Simulation summary

When randomly distributed Si vacancies in TiSi₂ (titanium disilicide) [Cmcm] (concentration 18% on the silicon sublattice, 12.1 per 100 sites overall, frozen ions, orientationally averaged) is calculated with LDA + Kubo-Greenwood on PBEsol geometries (remark: not checked against measurements), the electrical resistivity in the T → 0 limit is 168 μΩ-cm and the ratio of residual resistivity ρ0 to defect content is 14 μΩ cm per % of sites.
We ran HSE06 on r2SCAN geometries on In2O3 (Ia-3) with Ta on 3.12% of the In sites (9.5×10²⁰ cm⁻³) (periodic array of neutral dopants, site beside 6 O, at the undoped r2SCAN lattice, site symmetry 2, no spin-orbit coupling) (remark: not checked against measurements; another form is close in energy, and other methods may prefer it) and found that its change in VBM energy due to doping, with the host atom cores as reference is -0.081 eV, its band-unfolding weight of the VBM state is 90 %, its Ta contribution to the valence band maximum is 0.0 %, its conduction-band shift ΔEc relative to the undoped crystal, aligned at the host cores is -0.194 eV, its unfolded weight at the conduction band edge Ec is 99 % and its atom-projected weight of Ta at the conduction band edge EC is 0.7 %.
We ran ωB97M-V//ωB97X-D3(BJ) on the gas-phase dissociation Te(iPr)Cl⁺ → Te(iPr)⁺ + Cl (remark: not checked against measurements) and found that its dissociation energy D_0 is 2.70 eV.
When an In(Y) center in Al₃N₄Y [Cm] (ordered alloy) is calculated with r2SCAN with HSE06 band edges, the only stable charge state is 0.00 e.